a Σ19(331) grain boundary in Cu with S for its roomy atom, in a 2-fold cell
functional: r2SCAN (relaxing)
segregation energy normalized by the number of defects: -0.742 eV
excess volume per unit grain boundary area: 0.793 Å

a (10-11) grain boundary in Ru with C in hole 1 and C in hole 2 and C in hole 3
functional: PET-MAD (a learned potential)
segregation energy normalized by the number of defects: -0.321 eV
grain boundary energy: -0.771 J/m²
excess volume per unit grain boundary area: 1.53 Å